Relaxed structures from a DFT study of Ti on In's site near the interface of amorphous HfO2 on amorphous In3GaZn2O8

They can include metastable forms and reference structures, such as a clean host or a free molecule. Learned potentials proposed many of the starting structures, and made any amorphous part.

A periodic cell (Ga10Hf40In29O160TiZn20, charge -1), relaxed in HSE06:
260
Lattice="11 0 0 0 11 0 0 0 26.6804" pbc="T T T"
O 4.168 5.701 0.333
In 1.732 9.135 0.268
O 4.669 0.089 0.571
Ti 9.685 1.502 0.639
O 3.533 8.254 0.711
Ga 0.618 3.853 0.815
O 10.472 5.33 0.904
O 0.496 7.602 1.032
O 0.718 1.984 1.066
Zn 4.949 1.894 1.193
O 6.977 5.254 1.401
Zn 6.906 7.325 1.384
O 7.455 9.79 1.361
O 8.853 7.333 1.516
In 9.634 9.354 1.768
In 4.866 9.532 1.947
O 0.757 10.045 1.907
In 3.766 6.521 2.132
O 9.384 0.505 2.227
In 8.846 5.257 2.337
Ga 0.69 6.298 2.348
Zn 7.306 0.437 2.377
In 1.774 0.86 2.402
O 1.443 4.506 2.403
O 6.496 2.271 2.487
Zn 5.928 4.096 2.517
O 3.504 2.099 2.575
O 9.385 3.27 2.786
O 5.449 7.623 2.753
O 3.131 10.28 3.08
O 2.123 7.117 3.215
Zn 3.043 3.716 3.547
O 4.557 5.006 3.474
O 5.84 10.659 3.534
O 10.458 5.999 3.692
In 1.568 9.026 3.792
Zn 4.3 0.771 3.878
Zn 7.929 2.512 3.901
O 10.223 9.122 3.855
O 0.677 1.559 4.142
In 0.037 3.759 4.106
O 7.848 5.63 4.22
In 10.09 0.184 4.477
In 5.782 6.57 4.707
In 9.22 7.444 4.715
O 8.12 0.689 4.801
O 7.25 8.071 4.992
O 1.917 3.814 5.147
In 6.675 9.952 5.357
O 3.554 1.41 5.475
O 7.126 3.1 5.612
O 9.82 3.83 5.745
O 3.913 6.904 5.787
O 1.895 9.016 5.846
Ga 8.08 4.702 5.872
In 1.602 1.616 6.184
In 2.677 5.308 6.405
O 6.302 5.445 6.381
O 4.766 9.77 6.385
O 10.864 0.225 6.473
O 9.9 8.072 6.569
Ga 3.462 8.458 6.663
Ga 4.272 0.486 6.905
In 7.707 1.475 6.853
Zn 5.537 3.587 6.919
Zn 0.355 9.307 6.964
O 7.537 10.434 7.191
O 5.64 1.599 7.403
O 8.756 5.457 7.478
O 1.021 5.649 7.537
O 3.859 4.206 7.622
In 10.552 4.12 7.744
O 2.737 0.494 7.877
Ga 9.136 7.203 7.949
O 0.868 2.442 7.979
O 9.086 2.348 8.085
Zn 6.544 6.031 8.183
In 10.414 0.677 8.547
O 3.056 8.159 8.494
O 6.4 4.056 8.847
O 7.532 7.679 8.752
O 0.568 9.821 8.882
Zn 1.4 6.766 9.071
In 7.089 9.8 9.111
O 10.367 7.088 9.312
Zn 5.471 1.38 9.413
Zn 2.167 2.115 9.396
In 2.682 10.041 9.451
In 4.41 4.483 9.639
O 4.971 10.46 9.586
O 9.126 10.086 9.745
O 7.32 1.174 9.783
In 8.061 3.325 9.781
O 10.026 4.302 9.828
O 5.385 6.41 9.772
O 4.049 2.488 9.956
O 2.732 5.709 10.239
Ga 10.541 8.851 10.286
O 10.48 1.282 10.514
In 3.809 7.441 10.596
O 2.331 0.576 10.764
Ga 9.779 5.971 10.816
O 1.272 7.953 10.765
In 7.011 7.133 11.032
O 6.609 9.145 11.136
O 1.678 3.072 11.201
O 8 5.33 11.2
In 8.627 0.596 11.283
O 9.15 7.725 11.364
O 3.52 9.201 11.546
In 10.648 3.101 11.629
Ga 5.131 10.187 11.559
O 8.546 2.736 11.79
Zn 0.784 0.42 11.858
In 3.58 1.985 11.976
O 4.061 4.122 12.123
In 2.071 4.899 12.094
O 10.843 9.726 12.1
O 10.888 5.295 12.178
O 5.428 0.927 12.261
O 5.293 6.848 12.473
In 1.356 8.343 12.806
Zn 8.089 4.275 12.912
O 8.091 10.719 13.042
In 9.142 8.826 13.13
O 10.815 1.531 13.158
Ga 5.008 5.197 13.231
O 2.258 6.507 13.46
O 2.612 1.027 13.578
O 5.189 9.887 13.667
O 6.412 4.174 13.773
O 1.219 3.927 13.941
O 10.685 7.583 13.935
Zn 5.824 8.064 13.947
O 7.692 7.751 14.069
Hf 6.367 0.429 14.206
O 9.264 4.668 14.403
Hf 0.081 5.664 14.383
Zn 3.373 10.393 14.357
Zn 9.783 0.74 14.705
Hf 1.178 2.063 14.678
O 2.248 8.794 14.701
O 4.344 5.343 14.983
O 5.223 1.953 15.072
O 8.073 0.443 15.402
Hf 3.115 6.983 15.387
O 0.48 10.959 15.396
Zn 8.309 6.734 15.53
O 10.426 2.441 15.67
Hf 5.834 3.919 15.733
O 4.88 7.998 15.665
O 1.525 5.85 15.951
O 2.465 2.404 16.219
O 5.845 10.783 16.175
O 10.037 5.995 16.262
O 3.109 10.755 16.314
O 7.5 2.824 16.352
Hf 9.267 3.911 16.393
O 6.977 5.459 16.361
Hf 1.365 9.757 16.666
Hf 4.34 1.252 16.826
O 7.634 7.946 17.048
Hf 5.803 8.944 17.188
Hf 7.775 0.935 17.315
O 4.691 3.406 17.319
O 2.501 7.847 17.313
O 10.8 8.313 17.388
O 0.104 4.097 17.604
Hf 0.629 6.44 17.688
O 9.461 10.689 17.663
Hf 1.974 3.313 17.901
O 8.625 4.65 18.189
O 5.918 1.278 18.307
O 9.214 2.059 18.276
Hf 7.082 6.017 18.33
Hf 9.025 8.816 18.323
O 5.304 7.388 18.415
O 4.5 9.882 18.534
O 7.212 10.038 18.523
O 1.273 10.677 18.485
O 3.343 1.909 18.674
O 2.17 5.146 18.741
O 0.872 2.13 19.129
Hf 10.463 0.553 19.242
O 5.971 4.818 19.331
Hf 5.218 3.007 19.422
Hf 10.028 3.649 19.425
Hf 3.599 8.136 19.354
O 10.669 5.842 19.507
O 8.355 7.179 19.476
O 1.468 7.683 19.723
O 9.998 9.48 19.991
Hf 5.875 10.708 20.028
Hf 2.467 0.685 20.09
O 6.797 2.406 20.475
Hf 1.509 5.739 20.636
O 3.602 6.566 20.643
O 4.471 1.02 20.727
O 9.809 1.918 20.711
O 8.655 4.475 20.678
O 2.7 9.697 20.707
O 5.072 9.045 20.922
O 0.62 0.163 21.017
O 4.262 3.66 21.128
O 0.421 3.981 21.072
Hf 9.293 6.294 21.116
Hf 0.71 9.047 21.147
O 7.302 10.619 21.399
O 2.248 1.917 21.743
O 0.1 6.947 21.87
Hf 7.479 3.437 21.962
Hf 0.254 2.12 22.14
O 8.015 7.533 22.074
Hf 4.374 5.475 22.197
O 6.383 5.123 22.401
O 2.254 5.572 22.512
Hf 3.903 9.109 22.596
Hf 8.187 9.445 22.621
Hf 4.093 2.148 22.651
O 10.206 9.336 22.745
O 1.957 8.532 22.797
O 8.842 5.286 23.011
O 4.123 0.048 23.138
O 6.158 2.239 23.172
O 8.904 2.516 23.203
O 4.803 7.306 23.214
O 4.045 4.029 23.62
O 0.524 0.667 23.76
Hf 7.245 6.484 23.785
Hf 1.325 6.812 23.788
O 0.357 3.176 23.904
O 7.252 8.551 24.221
O 8.599 10.784 24.237
Hf 9.645 4.176 24.531
Hf 7.513 1.632 24.555
Hf 10.571 10.116 24.593
O 3.171 1.904 24.675
O 3.874 9.137 24.784
O 10.929 5.821 24.856
O 5.75 5.798 25.05
O 2.816 6.291 24.982
O 6.135 0.156 25.068
O 7.796 3.523 25.2
O 0.577 8.374 25.182
Hf 4.04 0.092 25.256
Hf 1.13 1.822 25.413
O 8.451 6.154 25.423
Hf 3.7 4.271 25.577
Hf 4.485 7.34 25.583
Hf 7.347 9.769 25.97
O 2.107 10.973 26.003
O 9.331 9.043 26.148
O 10.581 0.439 26.157
O 10.222 3.046 26.246
O 1.919 3.671 26.192
Zn 6.634 4.544 26.32
Hf 10.056 7.037 26.304
O 8.101 1.101 26.544
O 5.114 3.186 26.475
O 6.077 8.265 26.545

A periodic cell (Ga20Hf80In59O320TiZn40, charge +1), relaxed in HSE06:
520
Lattice="11 11 0 -11 11 0 0 0 26.6804" pbc="T T T"
O 4.345 5.78 0.315
In 1.722 9.246 0.286
O 4.297 16.776 0.331
In 1.723 20.219 0.254
O -5.972 11.041 0.558
O 4.851 11.068 0.565
O -7.511 8.284 0.72
O 3.477 8.287 0.722
Ti -1.226 12.564 0.707
Ga 0.833 4.054 0.751
Ga 0.749 15.013 0.774
O -0.48 5.393 0.937
O -0.543 16.342 0.882
In -1.357 1.811 0.952
O 0.373 7.81 1.132
Zn -5.948 12.886 1.139
Zn 4.941 12.902 1.143
O 0.45 18.714 1.091
O -3.97 5.275 1.421
Zn -4.119 7.317 1.409
Zn 6.901 7.425 1.424
O 7.405 9.666 1.436
O -3.468 9.813 1.422
O -3.972 16.326 1.411
O -2.178 7.355 1.554
O -2.13 18.358 1.583
O 0.468 13.399 1.659
In -1.357 9.372 1.776
In -1.407 20.4 1.79
O 0.596 2.563 1.91
In -9.102 11.915 1.932
O 0.692 21.173 1.884
O 1.938 5.046 1.955
In -6.149 9.523 1.96
In 4.814 9.536 1.977
O 0.744 10.189 1.951
O 1.855 15.954 2.034
In 3.667 6.516 2.091
In 3.658 17.524 2.11
Zn 7.2 11.434 2.219
O -1.61 11.54 2.289
In 1.765 11.979 2.342
In -2.108 5.271 2.369
Ga 0.72 6.437 2.381
Zn -3.724 11.48 2.354
Zn -5.09 15.141 2.387
Zn 5.919 15.123 2.44
In -2.126 16.277 2.351
Ga 0.735 17.429 2.397
O 9.222 11.4 2.484
O -7.451 13.136 2.454
O 3.489 13.168 2.522
O -4.515 13.311 2.5
O 6.387 13.272 2.526
O -5.613 7.628 2.746
O -1.84 3.203 2.773
O 5.37 7.636 2.755
O -7.899 10.388 2.933
O -1.748 14.3 2.918
O 3.105 10.405 3.04
Zn 3.018 3.815 3.276
O 2.115 7.313 3.251
O 2.117 18.327 3.263
O 4.604 5.034 3.431
Zn 3.02 14.846 3.365
O 4.597 16.052 3.443
O -5.225 10.715 3.532
O 5.787 10.71 3.53
O -0.532 6.034 3.652
In 1.532 9.176 3.729
O -0.488 16.944 3.674
In 1.515 20.226 3.692
O -0.794 9.169 3.875
Zn -6.809 11.824 3.863
Zn 4.27 11.859 3.881
O -0.756 20.081 3.88
In -0.004 3.306 4.006
Zn 7.742 13.425 3.968
Zn -3.212 13.548 3.97
In -0.049 14.619 4.127
O -3.124 5.641 4.24
O 0.649 1.249 4.306
O 0.677 12.427 4.261
O -3.093 16.659 4.275
In 9.917 11.101 4.532
In -1.025 11.212 4.454
In -5.243 6.59 4.67
In 5.745 6.593 4.665
In -1.795 7.426 4.667
In -1.795 18.397 4.684
O 1.83 3.99 4.751
O -2.971 11.71 4.833
O -3.751 8.115 4.859
O 7.249 8.115 4.871
O 1.847 15.015 4.86
O 7.994 11.685 4.955
In -4.377 9.959 5.309
In 6.609 9.953 5.329
O -7.546 12.317 5.516
O 3.461 12.35 5.511
O -1.203 3.681 5.632
O 3.811 6.907 5.67
O -9.177 9.291 5.738
O -3.937 14.119 5.693
O 7.055 14.103 5.682
O 3.823 17.931 5.678
Ga -2.916 4.66 5.847
O 1.812 9.236 5.758
O -1.225 14.75 5.771
Ga -2.944 15.7 5.917
In 2.583 5.256 6.216
O -6.266 9.726 6.316
O 4.704 9.726 6.311
In -9.489 12.09 6.259
In 1.526 12.226 6.264
In 2.608 16.315 6.301
O -4.696 5.521 6.356
O -4.711 16.529 6.363
O -1.133 7.952 6.543
Ga -7.659 8.495 6.52
Ga 3.338 8.461 6.532
O 10.627 11.007 6.533
O -0.324 11.1 6.47
O -1.119 18.907 6.561
Ga -6.75 11.416 6.928
Ga 4.23 11.414 6.925
In -3.366 12.451 6.912
Zn -5.513 14.595 6.892
Zn 5.504 14.605 6.896
Zn 0.277 9.208 6.959
In 7.605 12.434 6.962
Zn 0.302 20.151 6.989
O -3.538 10.396 7.163
O 7.408 10.371 7.211
O -2.187 5.317 7.436
O -5.427 12.576 7.39
O 5.545 12.581 7.405
O 3.813 4.26 7.498
O 1.006 5.512 7.479
O 3.834 15.272 7.531
O -2.256 16.334 7.54
O 1.001 16.546 7.523
In -0.434 3.967 7.66
In -0.443 15.011 7.745
O 0.835 2.236 7.911
Ga -1.859 7.049 7.93
O -8.28 11.269 7.909
O 2.701 11.306 7.906
O 0.839 13.288 7.945
Ga -1.878 18.07 7.973
O -1.932 2.31 8.068
O -1.937 13.303 8.084
Zn -4.641 6.064 8.174
Zn -4.627 17.048 8.194
O 2.809 19.115 8.244
O 2.83 8.11 8.268
In -0.698 11.594 8.561
In 10.287 11.571 8.571
O -3.472 7.573 8.719
O 7.509 7.582 8.756
O 0.461 9.78 8.841
O -4.684 15.072 8.817
O 6.335 15.089 8.814
O 0.463 20.757 8.869
Zn 1.465 6.725 8.972
Zn 1.464 17.743 9.02
In -3.965 9.687 9.065
In 7.01 9.679 9.101
O -0.6 7.023 9.277
O -0.612 18.026 9.313
Zn -5.577 12.339 9.414
Zn 5.412 12.327 9.425
Zn -8.887 12.932 9.359
Zn 2.123 12.943 9.38
In 4.287 4.468 9.549
In -8.396 9.783 9.532
In 2.603 9.793 9.525
O -5.978 10.401 9.546
O 4.986 10.398 9.58
In 4.315 15.471 9.579
In -2.981 3.359 9.747
O -1.965 10.049 9.716
O 9.025 10.041 9.74
O -3.716 12.243 9.739
O 7.282 12.244 9.72
O -0.972 4.236 9.782
O -5.731 6.425 9.833
O 5.261 6.41 9.839
In -2.999 14.351 9.764
O -0.982 15.234 9.823
O -7.028 13.454 9.879
O 3.981 13.461 9.901
O 2.644 5.662 10.246
Ga -0.507 8.805 10.247
O 2.661 16.663 10.264
Ga -0.514 19.806 10.273
O -0.585 1.197 10.519
O -0.577 12.202 10.52
O 1.309 8.051 10.695
O -8.696 11.447 10.737
O 2.31 11.448 10.743
O 1.316 19.04 10.719
Ga -1.207 5.905 10.77
Ga -1.221 16.909 10.802
In -3.994 7.066 10.977
In 6.99 7.062 10.998
In 3.768 7.184 11.126
O -4.353 9.082 11.14
In 3.781 18.183 11.149
O 1.64 2.963 11.179
O -2.998 5.273 11.159
O 6.62 9.079 11.163
O 1.643 13.966 11.198
O -3.01 16.27 11.172
O -1.842 7.665 11.316
In -2.474 11.574 11.251
In 8.513 11.584 11.254
O -1.859 18.666 11.344
O -7.422 9.153 11.518
Ga -5.834 10.136 11.517
Ga 5.139 10.131 11.548
In -0.398 3.029 11.577
O 3.551 9.144 11.552
In -0.397 14.025 11.601
O -2.495 2.709 11.761
Zn -10.25 11.383 11.849
Zn 0.752 11.381 11.848
O -2.492 13.701 11.776
In -7.447 12.917 11.918
In 3.558 12.922 11.934
O 4.035 4.067 12.1
In 2.022 4.783 12.102
O -0.209 9.689 12.079
O 4.046 15.074 12.109
In 2.029 15.786 12.116
O -0.209 20.687 12.092
O -0.136 5.23 12.16
O -5.585 11.883 12.214
O 5.416 11.884 12.226
O -0.131 16.237 12.176
O -5.588 6.751 12.547
O 5.393 6.753 12.549
In 1.318 8.325 12.775
In 1.307 19.318 12.794
Zn -2.96 4.217 12.899
Zn -2.966 15.209 12.907
O -2.942 10.696 13.025
O 8.054 10.705 13.028
In -1.881 8.793 13.081
In -1.89 19.804 13.097
O -0.181 1.519 13.155
O 2.587 6.594 13.162
O -0.173 12.51 13.162
O 2.601 17.602 13.169
Ga 4.962 5.098 13.267
Ga 4.98 16.099 13.275
O -8.389 12.008 13.558
O 2.616 12.008 13.567
O -5.798 9.859 13.666
O 5.197 9.861 13.678
O -4.621 15.095 13.796
O 6.39 15.09 13.805
O 1.227 3.935 13.946
O -0.303 7.49 13.851
O -0.311 18.492 13.868
Zn -5.125 8.057 13.978
Zn 5.862 8.052 13.983
O 1.23 14.935 13.956
O -3.268 7.748 14.104
O 7.722 7.751 14.109
Hf -4.638 11.413 14.205
Hf 6.358 11.418 14.214
Zn -7.625 10.373 14.326
Zn 3.368 10.368 14.337
O -1.811 4.602 14.413
Hf -0.034 5.581 14.366
O -1.811 15.6 14.415
Hf -0.034 16.581 14.375
O 2.227 8.77 14.65
Hf 1.189 2.036 14.679
O -8.768 8.772 14.654
Zn -1.207 11.73 14.703
Zn 9.787 11.742 14.7
Hf 1.193 13.033 14.688
O 4.313 5.305 15.004
O 4.319 16.304 15.009
O -5.788 12.925 15.091
O 5.207 12.926 15.104
Hf 3.128 7.002 15.341
Hf 3.138 18.002 15.345
O -10.507 10.96 15.392
O 0.497 10.957 15.403
O -2.922 11.45 15.389
O 8.076 11.453 15.392
Zn -2.715 6.719 15.574
Zn -2.712 17.719 15.573
O -0.558 2.449 15.661
O -6.103 7.981 15.671
O 4.888 7.981 15.678
O -0.557 13.444 15.658
O 1.481 5.915 15.815
Hf -5.181 14.901 15.767
Hf 5.819 14.895 15.777
O 1.486 16.922 15.815
O -5.131 10.765 16.183
O 5.869 10.77 16.193
O -8.537 13.377 16.226
O 2.467 13.373 16.234
O -0.994 5.953 16.251
O -7.875 10.718 16.287
O 3.123 10.714 16.298
O -0.992 16.953 16.253
Hf -1.748 3.871 16.432
O -4.046 5.447 16.391
O -3.518 13.809 16.383
O 7.482 13.809 16.393
Hf -1.746 14.864 16.43
O -4.048 16.451 16.385
Hf -9.626 9.744 16.669
Hf 1.373 9.741 16.684
Hf -6.654 12.214 16.838
Hf 4.343 12.209 16.854
O -3.357 7.936 17.073
O 7.643 7.941 17.068
Hf -5.184 8.936 17.2
Hf 5.815 8.937 17.202
O 2.482 7.829 17.262
Hf -3.214 11.922 17.313
Hf 7.784 11.918 17.319
O -6.336 14.394 17.337
O 2.494 18.83 17.268
O -0.203 8.291 17.388
O 4.661 14.395 17.352
O -0.197 19.294 17.38
O 0.137 4.116 17.596
Hf 0.646 6.417 17.637
O 0.149 15.116 17.59
Hf 0.651 17.421 17.636
O -1.531 10.688 17.678
O 9.474 10.69 17.668
Hf 2.016 3.315 17.905
Hf 2.026 14.316 17.911
O -1.754 2.08 18.249
O -2.363 4.659 18.22
O -1.745 13.086 18.23
O -2.357 15.661 18.209
Hf -1.957 8.81 18.347
O -5.058 12.27 18.317
O 5.943 12.274 18.332
Hf -3.913 17.023 18.348
Hf -1.954 19.814 18.341
Hf -3.92 6.021 18.355
O -5.688 7.391 18.43
O 5.316 7.394 18.436
O -6.498 9.896 18.533
O 4.504 9.896 18.531
O -3.776 10.026 18.527
O 7.225 10.03 18.529
O -9.705 10.675 18.474
O 1.286 10.676 18.489
O 2.184 5.182 18.705
O -7.634 12.892 18.675
O 3.362 12.887 18.689
O 2.189 16.184 18.712
O 0.899 2.137 19.124
O 0.901 13.144 19.133
Hf -0.511 0.569 19.226
Hf -0.514 11.572 19.232
O -5.016 15.809 19.328
O 5.984 15.809 19.347
Hf -0.946 3.677 19.43
Hf -7.376 8.15 19.385
Hf 3.636 8.15 19.397
Hf -5.758 13.997 19.432
Hf -0.937 14.682 19.418
O -0.307 5.88 19.508
O -2.65 7.188 19.507
Hf 5.239 13.996 19.451
O -0.298 16.884 19.501
O -2.64 18.192 19.491
O 1.519 7.725 19.754
O 1.516 18.729 19.755
O -0.981 9.486 20.007
Hf -5.098 10.7 20.029
Hf 5.894 10.708 20.034
O -0.976 20.493 20.001
Hf -8.495 11.676 20.079
Hf 2.488 11.692 20.11
O -4.165 13.435 20.487
O 6.816 13.429 20.526
Hf 1.541 5.777 20.628
Hf 1.541 16.785 20.629
O -1.164 1.942 20.706
O -2.282 4.491 20.736
O 3.635 6.556 20.653
O -8.268 9.72 20.747
O 2.714 9.725 20.748
O -6.481 12.03 20.724
O 4.505 12.041 20.739
O -1.175 12.955 20.688
O -2.28 15.512 20.707
O 3.634 17.565 20.65
O -5.913 9.032 20.914
O 5.068 9.037 20.912
O 0.495 3.991 21.03
O -10.352 11.192 20.998
O 0.625 11.192 21.022
O 0.475 15.003 21.046
Hf -1.688 6.332 21.133
O -6.692 14.678 21.146
Hf -1.677 17.345 21.122
Hf 0.721 9.068 21.172
O 4.286 14.687 21.154
Hf 0.722 20.083 21.188
O -3.677 10.639 21.401
O 7.316 10.636 21.395
O -8.684 12.915 21.721
O 2.282 12.927 21.749
O 0.117 6.974 21.881
O 0.126 17.991 21.881
Hf -3.492 14.485 21.957
Hf 7.493 14.47 22.003
Hf 0.332 2.146 22.067
O -2.949 7.593 22.112
Hf 0.288 13.165 22.092
O -2.943 18.598 22.087
Hf 4.405 5.483 22.222
Hf 4.397 16.497 22.218
O -4.588 5.189 22.407
O -4.574 16.191 22.377
O 2.271 5.614 22.527
O 2.269 16.638 22.531
Hf -7.074 9.146 22.599
Hf 3.901 9.14 22.602
Hf 8.226 9.509 22.647
Hf -6.834 13.14 22.645
Hf -2.807 9.503 22.666
Hf 4.142 13.164 22.66
O 1.959 8.557 22.826
O -0.784 9.371 22.804
O 1.983 19.575 22.828
O -0.76 20.402 22.794
O -2.138 5.339 23.077
O -6.726 11.035 23.145
O 4.171 11.055 23.13
O -2.111 16.355 23.05
O 4.795 7.358 23.25
O -4.774 13.325 23.215
O -2.043 13.584 23.214
O -2.111 2.592 23.288
O -6.202 7.365 23.27
O 6.187 13.342 23.274
O -6.931 15.032 23.637
O 4.051 15.068 23.642
O 0.613 0.669 23.717
O 0.419 3.235 23.815
Hf -3.73 6.554 23.799
Hf 1.359 6.84 23.812
O 0.535 11.682 23.777
O 0.449 14.246 23.836
Hf -3.716 17.563 23.783
Hf 1.357 17.875 23.804
O 7.296 8.626 24.243
O -3.758 8.629 24.265
O -2.372 10.865 24.278
O 8.615 10.885 24.259
Hf -1.289 4.192 24.55
Hf -1.261 15.22 24.519
Hf -0.457 10.161 24.642
Hf -3.416 12.724 24.595
O -7.779 12.817 24.564
O 3.205 12.883 24.597
Hf 7.531 12.678 24.679
Hf -0.471 21.245 24.68
O 3.791 9.184 24.816
O -0.052 5.878 24.906
O -7.208 9.214 24.86
O -0.046 16.904 24.9
O -5.228 5.821 25.034
O 5.767 5.81 24.987
O 2.822 6.289 25.036
O 6.131 11.177 24.997
O -4.805 11.251 25.039
O 2.823 17.327 25.035
O 0.599 8.454 25.24
O 0.603 19.505 25.232
Hf 1.175 1.897 25.252
Hf -6.848 11.132 25.285
Hf 4.09 11.113 25.255
Hf 1.188 12.869 25.302
O -3.047 14.582 25.294
O -2.983 3.491 25.481
O -2.567 6.237 25.472
O -2.564 17.263 25.463
Hf 3.849 4.338 25.601
Hf -6.5 7.394 25.592
Hf 4.506 7.389 25.57
Hf 3.785 15.342 25.597
Hf -3.678 9.847 26.044
Hf 7.329 9.854 26.034
O -0.147 0.574 26.186
O -0.41 3.125 26.213
O -1.684 9.112 26.174
O 2.236 11.179 26.249
O -0.556 13.999 26.176
O 2.056 14.572 26.237
O -1.67 20.138 26.221
O 2.163 3.504 26.271
Zn -4.283 4.632 26.309
Hf -0.96 7.082 26.348
O -0.251 11.489 26.295
Zn -4.241 15.693 26.295
Hf -0.955 18.097 26.352
O 6.055 8.3 26.531
O -8.616 11.278 26.502
O -5.745 14.216 26.461
O 5.192 14.22 26.461
O -4.935 8.325 26.597
O 7.955 11.954 26.644
O -2.814 12.168 26.602
